DFT results

* free-standing SLG, recoil ejection of C from the surface, θ = 25° from the outward normal, φ random over open azimuths, highest atom C with 3 C-C surface bonds, E_R = 22.07 eV, 3.91 nm² cell, T = 0 K, one trajectory: r2SCAN molecular dynamics force on C at 3.43 fs (positive back toward the surface) 6.63 eV/Å, force on C at 6.77 fs (positive back toward the surface) 8.37 eV/Å, force on C at 10.79 fs (positive back toward the surface) 6.68 eV/Å, force on C at 14.86 fs (positive back toward the surface) 4.74 eV/Å, force on C at 20.75 fs (positive back toward the surface) 2.97 eV/Å, force on C at 27.84 fs (positive back toward the surface) 1.50 eV/Å